At the r2SCAN+rVV10 level, a-Zn–Ga–In–W–O (18.5 at.% Zn, 9.3 at.% Ga, 6.9 at.% In, 5.6 at.% W and 59.7 at.% O) (remark: a learned potential made the glass; this method failed its lab check; its conductivities tend to be low) shows a Allen-Feldman thermal conductivity (100 K) of 0.410 W/(m K), a Allen-Feldman thermal conductivity (150 K) of 0.524 W/(m K), a Allen-Feldman thermal conductivity (200 K) of 0.597 W/(m K), a Allen-Feldman thermal conductivity (250 K) of 0.648 W/(m K), a Allen-Feldman thermal conductivity (400 K) of 0.726 W/(m K) and a Allen-Feldman thermal conductivity (500 K) of 0.750 W/(m K). At the r2SCAN+rVV10 level, a-GeSiS (atomic ratio Ge:Si:S = 50:11:39) (remark: a learned potential made the glass) shows a mean Born charge (Ge) of 0.83 e, a mean Born charge (S) of -1.82 e and a mean Born charge (Si) of 2.76 e.